Calculated properties

## Al(N(CH$_3$)$_2$)Cl$_2$* → Al(N(CH$_3$)$_2$)Cl* + Cl* on the Al/Ru-terminated RuAl(110) surface
harmonic transition-state theory on RPBE//rev-vdW-DF2 results
log10 of the forward rate constant in s⁻¹ at 200 °C: 11.2
log10 of the forward rate constant in s⁻¹ at 300 °C: 11.5
log10 of the forward rate constant in s⁻¹ at 400 °C: 11.7
log₁₀(k_−1/s⁻¹), reverse step, per site with θ = 1 for each reacting adsorbate, T = 300 °C: 11.4
common logarithm of the reaction probability per molecule striking the surface from the gas at 300 °C: 0.0

## sinoite (disilicon dinitride oxide), N-on-O antisite defect ($\mathrm{N_{O}}$), net spin 2 μB at charge +1 and 1 μB at charge 0, in a metastable form at charge 0
DD-r²SCAN results
generalized coordinate change ΔQ, charge states +1/0: 1.69 amu^½ Å
largest shift in atomic position between the relaxed +1 and 0 charge states: 0.27 Å

## reaction Rh(EtCp)(cod)* + H* → Rh(cod)* + EtCpH* on Rh(100), EtCpH: 1-ethylcyclopentadiene, cod: 1,5-cyclooctadiene
harmonic transition-state theory on rev-vdW-DF2 results
remark: this method missed its lab check on barriers; the program warned about an electronic state; only an estimate, as no saddle converged
log₁₀(k_−1/s⁻¹), reverse step, per site with θ = 1 for each reacting adsorbate, T = 300 °C: -9.8

## hydroxyl-covered monoclinic HfO$_2$(001) with a bridging OH density of 7.6 × 10¹⁴ cm⁻², surface Hf atom (bonded to 5 O, and to F of the adsorbate; 1.3 Å below the adsorbate-free surface's top heavy atom) beside reacted NF3 (split into NO (with O from the slab, on O) and 3 × F (on Hf)), coverage 0.95 per nm²
HSE06 ΔSCF on r²SCAN+rVV10 geometries results
remark: its lab check passed, but had no case like this; its calibration, in a metal, may not carry over; other products may be lower; less sure for a transition metal in a compound
Hf 4f7/2 BE (vs. E$_{vac}$ of the adsorbate-free surface, one-point calibration to experiment): 21.42 eV

## (110)-oriented silicon with hydrogen surface termination outside the reaction site, band of the Si-H stretch of SiH bonded to three Si (the higher in wavenumber of 2 such; 3 modes per cell) at the reacting site after the step GaCl3(g) → GaCl2* + Cl* (at two bonded surface atoms (bare Si and bare Si)), 1.3 nm² cell
rev-vdW-DF2 results
remark: the product may have lower forms
harmonic vibrational frequency (intensity-weighted average): 2106 cm^-1

## Si-terminated CoSi$_2$(111) slab with Pd substituted at one Si site 6.1 Å below the surface
rev-vdW-DF2 results
remark: this method missed its lab check on pure metals; the thin clean slab is slightly more stable with its upper planes slid
formation energy of substitutional Pd on the Si site (referenced to the elemental solids): 0.77 eV

## adsorbed HCHO → adsorbed HCO + adsorbed H on Ru(0001) bearing 3.1 Me-amd ligands per nm², 1.59 nm² cell, Me-amd: N,N'-dimethylacetamidinate
RPBE//rev-vdW-DF2 results
activation barrier relative to the adsorbed reactant: 0.12 eV

## the reaction SiH2Cl2* → SiHCl2* + H* on Si-terminated TaSi2(10-12) precovered with 3.9 N(CH3)2 per nm², 1.53 nm² cell
harmonic transition-state theory on optB88-vdW//rev-vdW-DF2 results
remark: the same calculation in rev-vdW-DF2 missed its lab check on clean surfaces' barriers; the layer rearranges into a higher form than its reference, and a lower one may exist; the surface itself rearranges; getting through the layer probably has a higher barrier
log₁₀(k_−1/s⁻¹), reverse step, per site with θ = 1 for each reacting adsorbate, T = 300 °C: 8.6

## near-interface Si dangling bond with two O and one Si back-bonds at SiO$_2$ on Si(110), 1.4 Å into the amorphous SiO2 from interface 1, total charge 0, reaction: Si• + HF → Si-F + H
DFT-HSE06 results
remark: one path at one site in one model; not checked against measurements
reaction energy referenced to isolated reactants, with the products fully separated: -0.58 eV

## SiO2 (space group P41212), α-cristobalite structure, in shear on (010) along [100], other stresses relaxed
DFT-r2SCAN results
deformation energy (42% strain in shear): 209.7 meV per atom
deformation energy (45.5% strain in shear): 248.2 meV per atom
deformation energy (49% strain in shear): 291.3 meV per atom
deformation energy (52.5% strain in shear): 338.6 meV per atom

## OsAl (space group Pm-3m), free-standing (110) slab, 1.91 nm thick,, 9 atomic layers
RPBE on rescaled r²SCAN geometries results
remark: not checked against measurements
energy per atom relative to the bulk crystal at 0 K: 0.202 eV/atom
excess energy per unit nominal surface area at 0 K: 2.24 J/m^2

## reaction Ir(C2H4)2(Cp)* → Ir(C2H4)2* + (Cp)* on Ir(211)
RPBE//rev-vdW-DF2 results
remark: an adsorbate's ring lies on the surface, and has nearly left its metal; the saddle has no imaginary mode on a rigid slab; it probably has a faster way to split
activation barrier relative to the adsorbed reactant: 0.02 eV